crystal & space group & case & theory & density of states within about 0.4 eV of the Fermi level [states/eV per atom] \\
\hline
trigonal Nb$_{3}$S$_{4}$ (niobium sulfide) & P$\bar{3}$m1, no. 164 & - & r2SCAN & 0.297 \\
monoclinic Hf$_{6}$Zr$_{2}$C$_{3}$N$_{5}$ & Cm, no. 8 & neutral missing nitrogen atom (site 1 of 5), 48-atom simulation cell & r²SCAN+D3(BJ) & 0.245 \\
WMoRu4Ir2 & Amm2 & - & OFR2 & 0.713 \\
rhombohedral HfZrGe$_{2}$ (hafnium zirconium germanide) & R$\bar{3}$m, no. 166 & - & vdW-DF3-opt1 & 0.271 \\